Simulation summary

ferroelectric lithium tantalate, (11$\bar{2}$0) slab, thickness t = 10.4 Å by PBE -> average distance from each atom to its closest neighbor 1.906 Å, distance between the top and bottom atomic planes of the slab 9.829 Å, shortest interatomic distance 1.804 Å
gamma-titanium aluminide, (110) slab, thickness t = 6.0 Å by PBE -> average distance from each atom to its closest neighbor 2.803 Å, distance between the top and bottom atomic planes of the slab 3.972 Å, shortest interatomic distance 2.791 Å
In2PSb (R3m), (11-20) surface, 6.7 Å film by PBE -> average distance from each atom to its closest neighbor 2.644 Å, distance between the top and bottom atomic planes of the slab 5.280 Å, shortest interatomic distance 2.544 Å
rhombohedral AuCu$_{3}$ intermetallic (R$\bar{3}$m, No. 166), (11$\bar{2}$0) slab, thickness t = 6.7 Å by PBEsol -> average distance from each atom to its closest neighbor 2.467 Å, distance between the top and bottom atomic planes of the slab 5.678 Å, shortest interatomic distance 2.387 Å
TaSe2 (P63/mmc), sheet, 2 layers by PBE+D3(BJ) -> average distance from each atom to its closest neighbor 2.596 Å, thickness d from the bottommost to the topmost atom 9.723 Å, average interlayer distance d 6.357 Å
monoclinic NbWS$_{4}$ (niobium tungsten sulfide) (C2/m, No. 12), sheet, 1-layer slab by PBE+D3(BJ) -> average distance from each atom to its closest neighbor 2.422 Å, thickness d from the bottommost to the topmost atom 3.150 Å, lattice parameter a 3.244 Å, b-axis lattice constant 5.631 Å
trigonal PdNiAgIn$_{2}$ intermetallic (P3m1, No. 156), (11$\bar{2}$0) slab, thickness t = 6.5 Å by PBEsol -> average distance from each atom to its closest neighbor 2.612 Å, distance between the top and bottom atomic planes of the slab 4.560 Å, shortest interatomic distance 2.483 Å
cinnabar (HgS) (P3221), (10-10) surface, 8.3 Å film by PBEsol -> average distance from each atom to its closest neighbor 2.372 Å, distance between the top and bottom atomic planes of the slab 7.798 Å, shortest interatomic distance 2.335 Å
cubic Rb$_{2}$KCrF$_{6}$ (rubidium potassium chromium fluoride) (Fm$\bar{3}$m, No. 225), (110) slab, thickness t = 9.5 Å by PBE -> average distance from each atom to its closest neighbor 2.189 Å, distance between the top and bottom atomic planes of the slab 8.748 Å, shortest interatomic distance 1.897 Å
IrTe2 (P-3m1), (10-10) surface, 6.8 Å film by PBE -> average distance from each atom to its closest neighbor 2.609 Å, distance between the top and bottom atomic planes of the slab 5.287 Å, shortest interatomic distance 2.585 Å
trigonal lithium hexafluorohafnate (Li$_{2}$HfF$_{6}$) (P$\bar{3}$1m, No. 162), (10$\bar{1}$0) slab, thickness t = 8.6 Å by PBEsol -> average distance from each atom to its closest neighbor 1.945 Å, distance between the top and bottom atomic planes of the slab 7.130 Å, shortest interatomic distance 1.874 Å
monoclinic molybdenum diphosphide (MoP$_{2}$) (C2/m, No. 12), (100) slab, thickness t = 14.7 Å by PBEsol -> average distance from each atom to its closest neighbor 2.394 Å, distance between the top and bottom atomic planes of the slab 12.97 Å, shortest interatomic distance 2.210 Å
ZrS2 (Pca21), (100) surface, 9.6 Å film by r2SCAN -> average distance from each atom to its closest neighbor 2.467 Å, distance between the top and bottom atomic planes of the slab 8.559 Å, shortest interatomic distance 2.342 Å
FeNiAs4 (R-3m), (11-20) surface, 4.1 Å film by PBEsol (remark: doubtful) -> average distance from each atom to its closest neighbor 2.347 Å, distance between the top and bottom atomic planes of the slab 2.336 Å, shortest interatomic distance 2.300 Å
Si2GeN4 (P21/m), (010) surface, 4.4 Å film by LDA -> average distance from each atom to its closest neighbor 1.690 Å, distance between the top and bottom atomic planes of the slab 3.627 Å, shortest interatomic distance 1.608 Å
titanium monosilicide (TiSi), (010) film, thickness ~8 Å, Ta replacing the outermost Ti atoms by PBE -> average distance from each atom to its closest neighbor 2.642 Å, thickness d from the bottommost to the topmost atom 6.547 Å, separation between a replacement atom and the closest atom in the rest of the thin film 2.641 Å
orthorhombic tantalum nickel selenide, sheet, 1-layer slab by PBE+D3(BJ) -> average distance from each atom to its closest neighbor 2.469 Å, thickness d from the bottommost to the topmost atom 4.407 Å, lattice parameter a 3.449 Å, b-axis lattice constant 15.56 Å
TiNbO4 (I-4m2), (100) surface, 3.9 Å film by PBEsol -> average distance from each atom to its closest neighbor 1.866 Å, distance between the top and bottom atomic planes of the slab 2.312 Å, shortest interatomic distance 1.781 Å
HfTiGe2 (Amm2), (010) surface, 7.6 Å film by PBEsol -> average distance from each atom to its closest neighbor 2.669 Å, distance between the top and bottom atomic planes of the slab 5.983 Å, shortest interatomic distance 2.608 Å
Ru2CeSi2(100) surface (I4/mmm, No. 139), 6.2 Å thick by PBEsol -> average distance from each atom to its closest neighbor 2.500 Å, distance between the top and bottom atomic planes of the slab 4.150 Å, shortest interatomic distance 2.313 Å
magnesium sulfide (MgS), (001) film, thickness ~10 Å, Cd replacing the outermost Mg atoms by PBE -> average distance from each atom to its closest neighbor 2.616 Å, thickness d from the bottommost to the topmost atom 8.194 Å, separation between a replacement atom and the closest atom in the rest of the thin film 2.616 Å
rhombohedral Mg$_{5}$S$_{3}$Se$_{2}$ (R3m, No. 160), (11$\bar{2}$0) slab, thickness t = 6.2 Å by PBE -> average distance from each atom to its closest neighbor 2.432 Å, distance between the top and bottom atomic planes of the slab 4.532 Å, shortest interatomic distance 2.373 Å
rhombohedral Zn$_{5}$S$_{2}$Te$_{3}$ (R3m, No. 160), (11$\bar{2}$0) slab, thickness t = 6.1 Å by PBEsol -> average distance from each atom to its closest neighbor 2.400 Å, distance between the top and bottom atomic planes of the slab 4.728 Å, shortest interatomic distance 2.250 Å
orthorhombic BaCoMnGe$_{2}$ (barium cobalt manganese germanide) (Fdd2, No. 43), (010) slab, thickness t = 10.6 Å by PBE (remark: doubtful) -> average distance from each atom to its closest neighbor 2.550 Å, distance between the top and bottom atomic planes of the slab 9.176 Å, shortest interatomic distance 2.272 Å